crystal & space group & method & result \\
\hline
LaSc$_{4}$S$_{6}$ & Cmcm & DFT-r2SCAN & ρλ product along the least favorable axis 185 ×10⁻¹⁶ Ω m² \\
NaAg$_{2}$TcF$_{8}$ & P2/m & r2SCAN+rVV10 & conduction-band density-of-states effective mass 5.9 mₑ; N$_{C}$ (300 K) 3.6e+20 per cm³; energy separation to the next conduction band of the same spin 1.87 eV; effective mass (holes) 1.4 mₑ; m*$_{DOS}$,h 3.2 mₑ; valence-band effective DOS at 300 K 1.4e+20 per cm³ \\
Mg$_{3}$Ni$_{2}$Si$_{3}$ & Cmcm & DFT-r2SCAN & Ni–Si nearest-neighbor distance 2.29 Å; Mg–Ni nearest-neighbor distance 2.75 Å; Mg–Si nearest-neighbor distance 2.75 Å \\
SrGeO3 & P-1 & DFT-r2SCAN & n(Ge 4s) per atom summed over filled states 0.5; occupied Ge 4s band centre relative to the VBM -6.61 eV; n(Ge 4p) per atom summed over filled states 1.0; occupied Ge 4p band centre relative to the VBM -3.48 eV; n(O 2p) per atom summed over filled states 5.1; occupied O 2p band centre relative to the VBM -1.71 eV \\